Simulation summary

aqueous cleavage of the Si-O bond of SiF2-O in the ring SiF2O(SiH2O)2 (a cluster model of strained SiO2) by acid hydrolysis with H3O⁺, 3 further explicit waters, etchant at 1 mol/L, associative path
functional: ωB97M-V/C-PCM//B3LYP-D4
remark: this method missed its lab check; probably too high, as the hydronium must stay beside the bond
ΔGRC relative to isolated reactants (T = 25 °C): 38.1 kJ mol⁻¹
G(first intermediate, adduct) − G(separated reactants) at 25 °C: 80.2 kJ mol⁻¹
Gibbs free energy of TS2 (2 H transfers) relative to the separated reactants at 25 °C: 81.3 kJ mol⁻¹
Gibbs free energy change from the separated reactants to the second intermediate, an adduct, at 25 °C: 76.9 kJ mol⁻¹
G(product complex) − G(separated reactants) at 25 °C: 39.9 kJ mol⁻¹